DFT results

Formula	Symmetry	System	Theory	Remark	Result
Al4PAsSb2	P3m1	(11-20) surface, 6.2 Å film	HSE06	-	IP 5.55 eV
Au3Ag7	C2/m	(100) surface, 14.4 Å film	r²SCAN+SOC	doubtful: it includes the strain energy of another functional's geometry	surface formation energy 1.14 J m⁻²
BiSb₃S₂Se₂Te₂	Pm	-	HSE06+D3	doubtful: the cell and its end members may not have kept one structure	ΔE_mix vs. P21/m Sb₂SSeTe and P21/m Bi₂SSeTe 12.54 meV per atom
InNbO₄	P2/c	(010) facet, 17.4 Å thin film	r2SCAN	-	theoretical E_g 3.75 eV
rock-salt ThC	Fm-3m	(001) surface, 13.2 Å film	PBEsol+SOC	-	density of electronic states g(E) within roughly 0.2 eV on either side of the Fermi level 0.494 states/eV per atom
Ag₃TaSSe₃	R3m	Vac_Ag⁰ center, 32-atom host supercell, chemical potentials taken from the elemental phases	PBEsol	-	formation enthalpy 0.94 eV
TiVO₃	P1	Zr_Ti center (site 3 of 4), substitution level 1/8	r2SCAN	not the ground state	a-axis length 5.095 Å; unit cell dimension b 5.493 Å; unit cell dimension c 7.501 Å; average distance from the dopant site to its 6 nearest neighbors 2.098 Å; relative change in mean atomic volume 1.768 %
PtPd₂Au	C2/m	-	r2SCAN	-	a-axis length 4.844 Å; unit cell dimension b 2.795 Å; unit cell dimension c 9.359 Å